First-principles data

HfGa2CdO6(10-10) slab [P-3m1, No. 164], thickness t = 8.9 Å by HSE06 -> electron affinity χ 3.68 eV
HfSnS4 [P21/m], sheet, 1 layer by HSE06+D3 -> electron affinity χ 4.98 eV
ZrS2Br2 [P-1, No. 2], two-dimensional (2D) nanosheet, 4-layer stack by MGGAC -> electron affinity χ 4.78 eV
AgMgRbTe2, film, in (100) orientation,, ca. 9 Å thick by PBEsol+D3 -> electron affinity χ 2.91 eV
RhNbO4 [P2/c], (010) surface, 5.7 Å film by PBEsol -> electron affinity χ 5.81 eV
CrSeI [Pmmn, No. 59], two-dimensional (2D) nanosheet, 2-layer stack by rVV10 -> electron affinity χ 5.28 eV
Li4OBr2 [I4/mmm], (100) surface, 3.9 Å film by r2SCAN+D3(BJ)-ATM -> electron affinity χ 1.46 eV
MnMg2Cl6, neutral manganese-on-magnesium antisite defect in a sheet, supercell of 27 atoms by HSE06 -> electron affinity χ 2.93 eV